DFT results

Q: What does r2SCAN meta-GGA give for ScNbO3 (space group P-1)?
A: The volume is 12 Å³ per atom.